amorphous InGaZnO4 (a-InGaZnO4), In atom (bonded to 5 O at 2.04 to 2.41 Å), defect-free, melt-quenched sample 2 | LAK on r2SCAN geometries (remark: such values missed their lab check, which had only other elements; a learned potential made the glass; the sign means little, as η is near 1) | ¹¹⁵In quadrupolar coupling constant C_Q: -200 MHz